gas-phase dissociation Ru(Me-amd)2(CO) → Ru(Me-amd)2 + CO, Me-amd: N,N'-dimethylacetamidinato | r2SCAN-D4//ωB97X-D3(BJ) (remark: not checked against measurements) | 0 K bond dissociation energy 2.14 eV